Calculated properties

At the HSE06 level, a C interstitial defect in cubic Sc2O3 (remark: this charge state isn't settled) shows a dNN(C–O) at q = -1 of 1.34 angstrom and a dNN(C–O) at q = -2 of 1.41 angstrom. According to DD-RSH-CAM, Sn-site C in tetragonal zinc tin oxide (Zn2SnO4) [P4122, No. 91] (remark: this charge state isn't settled) has a dNN(C–O) at q = +4 of 1.26 angstrom, an off-center distance of the C dopant, charge state +4 of 1.33 angstrom, a dNN(C–O) at q = +1 of 1.27 angstrom, an off-center distance of the C dopant, charge state +1 of 1.20 angstrom, a dNN(C–O) at q = 0 of 1.26 angstrom and an off-center distance of the C dopant, charge state 0 of 1.22 angstrom.